## MgMn2NbO6 (space group P1)
vdW-DF-cx results
remark: doubtful: it includes the strain energy of another functional's geometry
formation energy from the elements: -2.42 eV per atom

## InNbO4 (space group C2/c)
r²SCAN results
crystallographic density D_x: 6.469 g/cm³
average nearest-neighbor distance ⟨d_NN⟩: 1.937 Å
lattice parameter along the a axis: 6.980 Å
c-axis lattice parameter: 4.971 Å
β (conventional cell): 132.8 deg
⟨d⟩ from the In site to its 8 NNs: 2.306 Å

## ordered Cd0.5Zn0.5S (space group P3m1), (0001) biaxial strain, ε = +1%
PBEsol results
direction-averaged hole mass m_h (harmonic mean): 0.411 m_e
E(ε) − E(0): 1.291 meV per atom
average in-plane stress (σ_xx + σ_yy)/2 (tensile > 0): 1.103 GPa

## HfPdNiAl (space group P-6m2)
SevenNet-0 (machine-learned potential) results
G_Hill: 39.82 GPa
polycrystalline Young's modulus (Hill): 110.2 GPa
energy relative to the P-3m1 phase: 12.59 meV per atom
Poisson's ratio (Voigt–Reuss–Hill average): 0.384
polycrystalline longitudinal sound velocity: 4.678 km/s
v_t (polycrystal): 2.028 km/s